Computed values

When the neutral Hf vacancy in hexagonal hafnium diboride (24-atom supercell at +1.6% (0001) epitaxial strain) is calculated with LAK, the DOS within ~0.4 eV of E_F is 0.144 states/eV per atom. We ran PBE on a Nb substitutional on Zr in rock-salt zirconium mononitride (substituted fraction x = 1/16) (remark: doubtful: the k-mesh, or the interpolation on it, may be too coarse) and found that its DOS within ~0.4 eV of E_F is 0.305 states/eV per atom. When Bi substituting for In in rock-salt InP (Fm-3m) (1 in 16) is calculated with r2SCAN (remark: doubtful), the DOS within ~0.4 eV of E_F is 0.396 states/eV per atom. We ran PBEsol on Nb5VAs2 (P-4m2) and found that its DOS within ~0.4 eV of E_F is 0.602 states/eV per atom and its enthalpy of mixing ΔH_mix from the Pm3̄n end members V₃As and Nb₃As is 35.48 meV per atom.